DFT results

Formula, Case, Method, Remark, Result
Mo(NH₂)Br* → Mo(HBr)(NH)* on the Mo/N-terminated β-Mo₂N(001) surface, -, harmonic transition-state theory on optB88-vdW//rev-vdW-DF2, "the same calculation in rev-vdW-DF2 missed its lab check on barriers; only an estimate, as no saddle converged", lg(k_rev/s⁻¹) at 300 °C 12.2
"near-interfacial V_O defect with one H atom added, a-SiO₂ on a-InGaZnO₄", "within non-crystalline InGaZnO₄, 6.3 Å from interface no. 2", r2SCAN, one site in one model; shallow levels aren't counted; the passivant doesn't stay bonded at the defect, lowest-formation-energy charge state across the whole amorphous InGaZnO₄ band gap 3 e
a-InGaZnO (In:Ga:Zn = 1:4:1), "Ga atom (bonded to 4 O; 3.18 Å from the defect) at an O vacancy (charge 0; the missing O was bonded to 1 In and 2 Ga; nearest metals In at 1.1 Å, Ga at 1.5 Å, Ga at 3.2 Å, Ga at 3.3 Å and Ga at 3.4 Å)", r2SCAN, such values missed their lab check; a learned potential made the glass; includes a lasting rearrangement of the glass, quadrupole interaction constant C_Q of the ⁷¹Ga nucleus 22.0 MHz; electric-field-gradient (EFG) asymmetry η 0.38
monoclinic hafnia, "(Si_Hf + N_O) complex, charge +2, spin 1/2, on the O site with 3 Hf at a mean 2.08 Å, about C1 symmetry, nucleus: N with 1 O at 1.36 Å, 1 Si at 1.82 Å and 1 Hf at 2.22 Å, part of the defect and with the most spin", r2SCAN on HSE06 geometries, "the sign means little, as η is near 1", e²Qq/h (¹⁴N) -5.18 MHz
CH₃C(CH)CH/Mo(321), -, RPBE//rev-vdW-DF2, the same calculation in rev-vdW-DF2 missed its lab check, formation energy relative to CH₄(g) and H₂(g) 3.38 eV
"methylated amorphous SiO₂ as a model for SiOCH, with 2.8 Si–CH₃ nm⁻² and 1.4 OH nm⁻²", "RuO4 adsorbed on a full inhibitor layer of HCOOH (bound by HCOOH + OH* → CHO2* + H2O; 1.4 per nm²), less one molecule per cell,, 1.45 nm² supercell", transition-state theory on HSE06-D3(BJ)//r2SCAN+rVV10, not checked against measurements; one patch of a glass that a learned potential made; the slab may have a lower form; with estimated vibrations, "Arrhenius activation energy for molecular desorption (250 °C) 0.53 eV; lg(k_des/s⁻¹), molecular desorption, T = 150 °C 9.1; lg(k_des/s⁻¹), molecular desorption, T = 250 °C 10.3; lg(k_des/s⁻¹), molecular desorption, T = 350 °C 11.1"
one N atom replacing one O atom in amorphous In-Zn oxide (In:Zn atomic ratio 1:2), "O site whose first shell was In at 2.11, 2.13, 2.26 and 2.32 Å, electron chemical potential at the CBM, atomic chemical potentials set by ½N₂ and ½O₂", HSE06, "a learned potential made the glass; not checked against measurements, and a related check on crystals missed; one site in one model; includes a lasting rearrangement of the glass", formation energy in charge state +1 4.97 eV
the reactant complex of the gas-phase reaction Ru(EtCp)(dmpd) + C6H5OH → Ru(OC6H5)(dmpd) + EtCpH, "singlet; second reactant: a molecular model of a phenolic hydroxyl; surface modeled: an oxidised carbon mask, or a resist; EtCpH: 1-ethylcyclopentadiene, dmpd: 2,4-dimethylpentadienyl", PBE0-D3(BJ)//ωB97X-D3(BJ), not checked against measurements, "H(298 K) − ΣH(free reactants, 298 K) -38.4 kJ/mol"
short-circuited Al(111)/wurtzite Al₀.₆₇Sc₀.₃₃N(0001)/Al(111) capacitor, "8 cation planes thick, ordered alloy with zigzag chains of the rarer cation, fcc Al strained to fit the film, abrupt single-domain model, with 1/3 F added for each outermost cation at its top interface, at the top electrode", r2SCAN+rVV10, this method missed its lab check; an electrode reconstructed; includes any change in the interface's bonding, "ΔΦB for electrons (P away from electrode − P toward electrode) 1.01 eV; electron barrier for polarization away from the electrode minus that for polarization toward it, with the difference scaled to a thick film 1.05 eV; eff. screening length 0.044 angstrom"
the gas-phase reaction NbEtCl4 → NbCl4 + Et, -, PBE0-D3(BJ), -, "Nb-C internuclear distance to the outgoing ligand in the undissociated reactant 2.154 angstrom; sum of Wiberg-Mayer bond orders to the leaving ligand 0.90; relaxed force constant of the cleaved bond, before cleavage 172 N/m; Bader fragment charge of the leaving ligand before dissociation -0.23 e; unrelaxed electronic dissociation energy 258 kJ/mol"
Ir self-diffusion along the coincidence interface of Ir(111) with N-terminated TiN(111), "16:13 heterointerface supercell, azimuthal angle 13.9°, misfit strain of 0.8% and 0.8% accommodated in TiN", r2SCAN, this method missed its lab check; an idealized interface, Q = E_f + Em along [-101] (E_f = 0 if no defect must form) 1.77 eV; Q = E_f + Em along [1-21] (E_f = 0 if no defect must form) 1.77 eV; activation energy in the easiest direction minus the bulk value -2.56 eV
polar orthorhombic HfO₂ (space group 29) with cation-site Mg at 3.12% and compensating O vacancies on 1.56% of the O sublattice, "biaxially strained (+2%) (001) film, one Hf₃₁MgO₆₃ special quasi-random supercell, monodomain state, direction 1 the long axis and direction 3 the polar axis, with P measured from fluorite", PBEsol, not checked against measurements, piezoelectric constant e33 -1.87 C/m2; piezoelectric constant e31 -2.76 C/m2; piezoelectric constant e32 -1.74 C/m2; piezoelectric constant e15 -0.55 C/m2; piezoelectric constant e24 0.45 C/m2
"Ni(100) slab, initially bare, with S surface coverage of 8.3 atoms per square nanometre", 0.96 nm² surface cell, r2SCAN+rVV10, -, number of back bonds broken in the simulation cell 0.0
the gas-phase reaction Ru(Me-amd)3 → Ru(Me-amd)2 + Me-amd, "Me-amd: N,N'-dimethylacetamidinato", r2SCAN-D4//PBE0-D3(BJ), not checked against measurements, enthalpy of bond dissociation at 298 K 272.9 kJ/mol
*CHCHCCH + *O → *CHCHCC + *OH on Ru(10-15), -, rev-vdW-DF2, not checked against measurements, reaction energy with each species adsorbed separately 0.14 eV
bond-breaking step that turns adsorbed CH₃CH(CH₃)NC(CH₃)NC(CH₃)CH₃ into adsorbed CH₃CH(CH₃)NC(CH₃)NC(CH₂)CH₃ plus hydrogen adatom on Al/Ni-terminated NiAl(110), -, harmonic transition-state theory on RPBE//rev-vdW-DF2, -, "log₁₀(k_−1/s⁻¹), reverse step, per site with θ = 1 for each reacting adsorbate, T = 300 °C 5.1; base-10 logarithm of the reactive sticking coefficient at 300 °C -17.7"
the aqueous cleavage of the Si-Si bond of Si(OH)3-SiH3 (a cluster model of silicon) by NH3, "3 further explicit waters, etchant at 1 mol/L, associative path", DLPNO-CCSD(T)/CBS//B3LYP-D4 plus ωB97M-V/SMD solvation, this method missed its lab check; the change with temperature is unreliable, base-10 logarithm of the per-bond Eyring rate in s⁻¹ at 80 °C and an etchant concentration of 1 mol L⁻¹ -4.6
SiIOCH(CH₂N(CH₃)₂)(CH₃)_ad → dmap_ad + SiI_ad at the (111) surface of NiSi₂ (Si-terminated), dmap: 1-dimethylamino-2-propoxide, harmonic transition-state theory on r2SCAN+rVV10//rev-vdW-DF2, the same calculation in rev-vdW-DF2 missed its lab check on barriers, "log10 k_fwd (s⁻¹) at 200 °C 10.5; log10 k_fwd (s⁻¹) at 300 °C 10.9; log10 k_fwd (s⁻¹) at 400 °C 11.1; log₁₀(k_−1/s⁻¹), reverse step, per site with θ = 1 for each reacting adsorbate, T = 300 °C 7.0"
pair of neutral He and Be atoms in vacuum, "lowest-energy electronic solution found, interaction potential in units of the bare nucleus–nucleus Coulomb energy", scalar-relativistic r2SCAN, not checked against measurements, screening function φ(2 Å) 0.00973; screening function φ(2.2 Å) 0.00692; screening function φ(2.4 Å) 0.00478; screening function φ(2.6 Å) 0.00324; screening function φ(2.8 Å) 0.00217; screening function φ(3 Å) 0.00145
gaseous RhMe⁺, "doublet, cation of: methylrhodium", r2SCAN-D4//ωB97X-D3(BJ), -, ΔE_elec (quartet − doublet) 0.07 eV
otherwise H-covered 4H-SiC(000-1) with bilayer steps, "reaction SiHCl3(g) → SiHCl2* + Cl* (dissociative adsorption; SiHCl2 goes to the C atom and Cl to the Si atom) at an atom of a step's edge and a top atom bonded to it (bare Si and bare C), 2.62 nm² cell", r2SCAN+rVV10, -, Bader charge of the reacting C atom at the transition state -2.77 e; Bader charge of the reacting Cl atom at the transition state -0.76 e
clean (110)-oriented RuAl surface, "surface Al atom (bonded to 6 Ru and 4 Al, and to Ru of the adsorbate; level with the adsorbate-free surface's top heavy atom; one of 2 alike) beside reacted Ru(EtCp)2 (split into C14H17Ru (on Al and Ru) and H (on Ru)), θ = 1.00 nm⁻²", PBEsol ΔSCF on r2SCAN+rVV10 geometries, "its lab check passed, but had no case like this; its calibration, in a metal, may not carry over; other products may be lower", "Al 2p3/2 binding energy (referenced to the Fermi level, calibrated to one measured line) 72.11 eV"
N on O's site in amorphous Ga-Zn oxide (Ga:Zn = 2:1), "at an O site originally bonded to Ga at 1.87 Å, Ga at 1.90 Å, Ga at 1.94 Å", HSE06, "a learned potential made the glass; not checked against measurements, and a related check on crystals missed; the RPA puts such levels lower in energy; one site in one model", (1+/1-) transition level below the conduction band 1.79 eV
gaseous BMe3, name: trimethylborane, ωB97M-V without VV10//ωB97X-D3(BJ), not checked against measurements, static isotropic electronic polarizability α_iso 8.11 Å³